Simulation summary

an antiparallel bilayer of CdI2-type ZnBr2 on ZrSe2 in AbC BaC stacking, sites lettered from the bottom, anions in capitals, strained to a common lattice by r2SCAN+rVV10 (remark: not checked against measurements; rough, as the fitted sliding curve is poor) => wavenumber of the rigid-layer shear mode 12.2 cm⁻¹
bilayer of PtSSe (S-Pt-Se from the bottom) on PtSSe (Se-Pt-S from the bottom) in AcB CbA stacking, stacking sequence read from the bottom up, capital letters denote anions by rev-vdW-DF2 (remark: not checked against measurements) => wavenumber of the rigid-layer shear mode 11.9 cm⁻¹, layer-breathing mode (LBM) frequency for rigid layers 29.1 cm⁻¹
bilayer PbBr₂ in the CdI₂ structure, parallel, AbC BcA stacked, stacking sequence read from the bottom up, capital letters denote anions by rev-vdW-DF2 (remark: not checked against measurements) => wavenumber of the rigid-layer shear mode 12.4 cm⁻¹, layer-breathing mode (LBM) frequency for rigid layers 21.8 cm⁻¹